gaseous VO, name: vanadium monoxide / G0W0@ωB97X-D3(BJ)//ωB97X-D3(BJ) (remark: not checked against measurements) / binding energy of occupied level 1 counted down from the HOMO, degenerate levels counted once: 7.4 eV / binding energy of occupied level 2 counted down from the HOMO, degenerate levels counted once: 8.6 eV / binding energy of occupied level 3 counted down from the HOMO, degenerate levels counted once: 11.9 eV / binding energy of occupied level 4 counted down from the HOMO, degenerate levels counted once: 12.1 eV / binding energy of occupied level 5 counted down from the HOMO, degenerate levels counted once: 26.5 eV / binding energy of occupied level 6 counted down from the HOMO, degenerate levels counted once: 27.4 eV
AlSb(110) clean surface, reaction H2O(g) → OH* + H* (dissociative adsorption; OH goes to the Al atom and H to the Sb atom) at two bonded surface atoms (bare Al and bare Sb), surface cell area 1.61 nm² / transition-state theory on HSE06-D3(BJ)//r²SCAN+rVV10 (remark: r2SCAN+rVV10 missed its lab check on barriers) / log10 of the reaction rate per free site in s⁻¹ from the gas at 1 Torr and 400 °C: 2.8 / log10 of the reaction rate per free site in s⁻¹ from the gas at 1 Torr and 550 °C: 2.8 / log10 of the reaction rate per free site in s⁻¹ from the gas at 1 Torr and 700 °C: 2.8 / log10(k/s⁻¹) from the adsorbed state at 400 °C: 5.0 / log10(k/s⁻¹) from the adsorbed state at 550 °C: 6.5 / log10(k/s⁻¹) from the adsorbed state at 700 °C: 7.6
Sc- and Cl-doped o-Hf$_{0.5}$Zr$_{0.5}$O$_2$ (Pca2₁), Sc on 6.25% of cation sites and Cl on 3.12% of anion sites, cell and ions relaxed to zero stress, single Hf$_{15}$Zr$_{15}$Sc$_2$O$_{62}$Cl$_2$ SQS cell, single-domain state, 1 along the long axis, 3 along P measured from the fluorite phase / r2SCAN meta-GGA (remark: not checked against measurements) / e33: -1.64 C m⁻² / e31: -2.10 C m⁻² / e32: -1.79 C m⁻² / e15: -0.37 C m⁻² / e24: 0.60 C m⁻²
hexagonal La$_2$O$_3$ (space group P$\bar{3}$m1), germanium–silicon complex (Ge$_{La}$–Si$_{La}$), charge state 0, C1 symmetry, close to Cs / r2SCAN meta-GGA / interatomic distance d_Si–O from the defect Si, averaged over 4 adjacent O atoms: 1.657 angstrom / total spin magnetic moment: 0 Bohr magnetons